{"compound": "CuAuAg3", "space_group": "C2/c", "method": "r²SCAN", "mean atomic volume [Å³/atom]": 16.3}
{"compound": "Sr6GeN2", "space_group": "C2/m", "system": "(010) surface, 7.9 Å film", "method": "r2SCAN+D3(BJ)", "theoretical electronic band gap [eV]": 0.00}
{"compound": "Al2 Co1 Cu2 Pt1 Ta2", "space_group": "P4̄m2", "method": "PBEsol", "mean atomic volume [Å³/atom]": 13.9}
{"compound": "Fe3 La1 O9 Sr2", "space_group": "P3̄m1", "method": "r²SCAN", "a-axis lattice constant [Å]": 5.449, "c [Å]": 6.668, "theoretical density [g/cm^3]": 6.060, "average distance from each atom to its closest neighbor [Å]": 2.080, "mean Sr–neighbor distance (12 nearest neighbors) [Å]": 2.735}